Calculated properties

| Formula | Space group | Case | Theory | Remark | Result |
|---|---|---|---|---|---|
| Ni2PdCoSi8 | Cm | +1.6% (010) biaxial strain | r²SCAN | - | volume per atom 13.7 Å3/atom |
| VAsF | Cmmm | - | GGA-PBEsol | not the ground state | ρ_calc 5.330 g/cm³; mean nearest-neighbor separation 2.153 Å; lattice parameter a 6.559 Å; lattice parameter b 8.816 Å; unit-cell parameter c 3.122 Å; average nearest-neighbor distance at the 3-coordinate As site 2.472 Å |